First-principles data

interstitial O near the interface of amorphous Al2O3 on amorphous InGaZn4O7, 5.7 Å into the amorphous InGaZn4O7 from interface 1, bonded to 1 Ga + 2 Zn at charge +1, bonded to 3 Ga at charge -2, Fermi level at the VBM of amorphous InGaZn4O7, against O2 molecules by hybrid DFT (HSE06) (remark: one site in one model; the defect moves or rebonds away from this site; not checked against measurements) -> E<sub>form</sub>(q = +1) -0.19 eV, E<sub>form</sub>(q = 0) 0.94 eV
Hf substituting for Ga near the a-HfO<sub>2</sub>/a-InGaZnO<sub>4</sub> interface, 2.2 Å into the amorphous InGaZnO4 from interface 1, at a site bonded to 5 O, Fermi level at the VBM of amorphous InGaZnO4, against hcp Hf and α-Ga by hybrid DFT (HSE06) (remark: one site in one model; a hybrid's energy for a metal is a doubtful reference; not checked against measurements) -> E<sub>form</sub>(q = +1) -7.13 eV
interstitial H near the interface of Al2SiO5 on GaN(0001), 2.4 Å into the GaN from interface 2, the N face, (000-1), of GaN against Al2SiO5, bonded to 1 Ga + 1 N at charge +1, bonded to 2 Ga at charge -1, Fermi level at the VBM of GaN, against H2 molecules by HISS (remark: one site in one model; not checked against measurements) -> E<sub>form</sub>(q = +1) -2.21 eV, E<sub>form</sub>(q = 0) 3.08 eV, E<sub>form</sub>(q = -1) 5.30 eV
vacant N site near the boundary between Si<sub>3</sub>N<sub>4</sub> and GaN(1-100), 5.2 Å from interface 2 on the amorphous Si<sub>3</sub>N<sub>4</sub> side, site bound to 3 Si, Fermi energy at the GaN valence band edge, chemical potential from molecular N<sub>2</sub> by hybrid DFT (HSE06) (remark: one site in one model; its rebonding leaves an atom further out short of a bond; not checked against measurements) -> E<sub>form</sub>(q = +3) -5.92 eV, E<sub>form</sub>(q = +2) -3.12 eV
an O vacancy near the interface of amorphous Al2O3 on ZnO(11-20), 5.5 Å into the ZnO from interface 1, at a site bonded to 4 Zn, Fermi level at the VBM of ZnO, against O2 molecules by hybrid DFT (HSE06) (remark: one site in one model; not checked against measurements) -> E<sub>form</sub>(q = +2) 0.64 eV, E<sub>form</sub>(q = +1) 2.53 eV, E<sub>form</sub>(q = 0) 3.90 eV
vacant Al site near the interface of SiO<sub>2</sub> on both polar faces of Al<sub>0.25</sub>Ga<sub>0.75</sub>N, 1.4 Å into the Al0.25Ga0.75N from interface 2, the N face, (000-1), of Al0.25Ga0.75N against SiO2, at a site bonded to 4 N, Fermi level at the VBM of Al0.25Ga0.75N, against fcc Al by hybrid DFT (HSE06) (remark: one site in one model; a hybrid's energy for a metal is a doubtful reference; not checked against measurements) -> E<sub>form</sub>(q = -1) 10.78 eV, E<sub>form</sub>(q = -2) 12.89 eV, E<sub>form</sub>(q = -3) 15.88 eV
V_Si near the SiO<sub>2</sub>/Si<sub>0.75</sub>Ge<sub>0.25</sub>(001) interface (Si<sub>0.75</sub>Ge<sub>0.25</sub> strain-relaxed), 3.8 Å into Si<sub>0.75</sub>Ge<sub>0.25</sub> from interface 1, site bonded to 1 Ge + 3 Si, E<sub>F</sub> at the Si<sub>0.75</sub>Ge<sub>0.25</sub> VBM, against Si by hybrid DFT (HSE06) (remark: one site in one model; includes a wider rearrangement of the stack; the defect moves or rebonds away from this site; not converged with the cell's size; not checked against measurements) -> E<sub>form</sub>(q = -1) 3.35 eV
oxygen vacancy near the HfSiO<sub>4</sub>/Si(001) interface, 2.7 Å into the amorphous HfSiO4 from interface 1, the upper (001) face of Si against HfSiO4, at a site bonded to 2 Hf + 1 Si, Fermi level at the VBM of Si, against O2 molecules by hybrid DFT (HSE06) (remark: one site in one model; includes a wider rearrangement of the stack; not converged with the cell's size; a lower structure may be missing; not checked against measurements) -> E<sub>form</sub>(q = +2) 4.82 eV
interstitial oxygen near the interface between amorphous HfO<sub>2</sub> and monolayer WSe<sub>2</sub>, 6.8 Å into the amorphous HfO2 from interface 2, bonded to 2 Hf + 1 O at charge 0, bonded to 3 Hf at charge -2, Fermi level at the VBM of monolayer WSe2, against O2 molecules by HSE06+D3(BJ) (remark: one site in one model; not checked against measurements) -> E<sub>form</sub>(q = 0) 0.71 eV
CH3CH2CH adsorbed on Al/Cu-terminated η2-CuAl(001) (axes b < c < a) by r2SCAN+rVV10//rev-vdW-DF2 (remark: the same calculation in rev-vdW-DF2 missed its lab check) -> formation energy w.r.t. CH<sub>4</sub>(g) + H<sub>2</sub>(g) 2.31 eV
Y substituting for Al near the a-Al<sub>2</sub>O<sub>3</sub>/a-InGa<sub>3</sub>Zn<sub>2</sub>O<sub>8</sub> interface, 0.2 Å into the amorphous InGa3Zn2O8 from interface 1, at a site bonded to 5 O, Fermi level at the VBM of amorphous InGa3Zn2O8, against hcp Y and fcc Al by DFT (r2SCAN) (remark: one site in one model; not checked against measurements) -> E<sub>form</sub>(q = 0) 0.17 eV
CH<sub>3</sub>CHC at Al-terminated ZrAl<sub>3</sub>(110) (D0₂₃ phase) by RPBE//rev-vdW-DF2 (remark: the same calculation in rev-vdW-DF2 missed its lab check) -> formation energy w.r.t. CH<sub>4</sub>(g) + H<sub>2</sub>(g) 3.76 eV
F on O's site in amorphous In-Zn oxide (In:Zn = 1:2), at an O site originally bonded to Zn at 1.96 Å, Zn at 2.03 Å, In at 2.06 Å, In at 2.46 Å, Fermi level at the conduction band minimum, against ½F2 and ½O2 by HSE06 (relaxed in HSE06) (remark: a learned potential made the glass; not checked against measurements; one site in one model) -> E<sub>form</sub>, charge state +1 -1.82 eV
H_i near the SiO<sub>2</sub>/4H-SiC(1-100) interface, located 5.6 Å inside the amorphous SiO<sub>2</sub> layer from interface 2, coordinated by 1 O at charge +1 and by 1 O at charge -1, Fermi level set to the 4H-SiC VBM, chemical potential from the H<sub>2</sub> molecule by hybrid DFT (HSE06) (remark: one site in one model; the H stays a proton, with its electrons on the stack's own atoms; not checked against measurements) -> E<sub>form</sub>(q = 0) 2.14 eV
a Si vacancy near the interface of SiO2 on Si(111), 1.9 Å into the Si from interface 1, at a site bonded to 4 Si, Fermi level at the VBM of Si, against Si by DFT (r2SCAN) (remark: one site in one model; not checked against measurements) -> E<sub>form</sub>(q = +1) 3.18 eV
Si vacancy near the Si/Si<sub>0.75</sub>Ge<sub>0.25</sub>(001) interface, with the Si pseudomorphic, 7.6 Å into Si<sub>0.75</sub>Ge<sub>0.25</sub> from interface 1, site bonded to 1 Ge + 3 Si, E<sub>F</sub> at the Si<sub>0.75</sub>Ge<sub>0.25</sub> VBM, against Si by HISS (remark: one site in one model; not checked against measurements) -> E<sub>form</sub>(q = +2) 4.31 eV, E<sub>form</sub>(q = +1) 4.27 eV, E<sub>form</sub>(q = -1) 5.09 eV, E<sub>form</sub>(q = -2) 6.41 eV
V_Ge near the interface of a pseudomorphic Ge film on Si(001), in Ge, 5.1 Å from interface 1, site coordinated by 4 Ge, E<sub>F</sub> at the Ge VBM, chemical potential referenced to Ge by hybrid DFT (HSE06) (remark: one site in one model; not checked against measurements) -> E<sub>form</sub>(q = 0) 1.71 eV, E<sub>form</sub>(q = -1) 1.78 eV, E<sub>form</sub>(q = -2) 2.06 eV
Al(N(CH3)2)2 adsorbed on Al/Co-terminated CoAl(110) precovered with 14.3 Al per nm², 0.91 nm² surface supercell by optB88-vdW//rev-vdW-DF2 (remark: the same calculation in rev-vdW-DF2 missed its lab check on clean surfaces) -> formation energy relative to Al(s), CH<sub>4</sub>(g), NH<sub>3</sub>(g) and H<sub>2</sub>(g) 0.49 eV, coverage-induced change in adsorption energy from the clean surface (positive if weaker) -0.35 eV
adsorbed Al(C<sub>2</sub>H<sub>5</sub>)<sub>3</sub>Cl on Al/Ru-terminated RuAl(110) by optB88-vdW//rev-vdW-DF2 (remark: the same calculation in rev-vdW-DF2 missed its lab check; a bond is so stretched that an adsorbate may be little more than its pieces; some starts fell apart, so it may be short-lived) -> formation energy relative to Al(s), CH<sub>4</sub>(g), HCl(g) and H<sub>2</sub>(g) 1.29 eV
CHNH adsorbed on Al-terminated NiAl(100) by optB88-vdW//rev-vdW-DF2 (remark: the same calculation in rev-vdW-DF2 missed its lab check) -> formation energy taking CH<sub>4</sub>(g), NH<sub>3</sub>(g) and H<sub>2</sub>(g) as reference states -0.29 eV
CHCHCCH(O)CH<sub>2</sub>CH<sub>2</sub>CC on Rh(100) by r2SCAN+rVV10//rev-vdW-DF2 (remark: the same calculation in rev-vdW-DF2 missed its lab check) -> formation energy taking CH<sub>4</sub>(g), H<sub>2</sub>O(g) and H<sub>2</sub>(g) as reference states 7.25 eV
HCO on CO/Mo(110) at a precoverage of 10.7 CO/nm², 1.12 nm² surface supercell by RPBE//rev-vdW-DF2 (remark: the same calculation in rev-vdW-DF2 missed its lab check on clean surfaces) -> formation energy taking CH<sub>4</sub>(g), H<sub>2</sub>O(g) and H<sub>2</sub>(g) as reference states 2.62 eV, coverage-induced change in adsorption energy from the clean surface (positive if weaker) 1.67 eV
CH<sub>3</sub>CH<sub>2</sub>O adsorbed on Ru(0001) precovered with 1.3 cod per nm², 1.59 nm² cell, cod: 1,5-cyclooctadiene by rev-vdW-DF2 (remark: this method missed its lab check on clean surfaces) -> formation energy taking CH<sub>4</sub>(g), H<sub>2</sub>O(g) and H<sub>2</sub>(g) as reference states 0.88 eV
vacant N site near the boundary between SiO<sub>2</sub> and GaN(1-100), 0.5 Å into the GaN from interface 1, at a site bonded to 3 Ga + 1 Si, Fermi level at the VBM of GaN, against N2 molecules by DFT (r2SCAN) (remark: one site in one model; not checked against measurements) -> E<sub>form</sub>(q = -1) 6.33 eV, E<sub>form</sub>(q = -2) 9.82 eV